Simulation summary

Crystal, System, Functional, Remark, Common logarithm of the upper bound to the total one-step unimolecular thermal decomposition rate in s⁻¹ at 100 °C, Common logarithm of the upper bound to the total one-step unimolecular thermal decomposition rate in s⁻¹ at 200 °C, Common logarithm of the upper bound to the total one-step unimolecular thermal decomposition rate in s⁻¹ at 300 °C, Common logarithm of the upper bound to the total one-step unimolecular thermal decomposition rate in s⁻¹ at 400 °C, Minimum possible temperature for the overall single-step unimolecular decomposition rate to reach 0.01 s⁻¹ [°C]
gaseous RuI3, 10 Pa in 100 Pa of N2, unimolecular rate theory on CCSD(T)//PBE0-D3(BJ), the same calculation in ωB97M-V missed its lab check on main-group rates; the program warned about an electronic state; spin-orbit coupling is treated only roughly, -9.7, -5.4, -2.6, -0.7, 330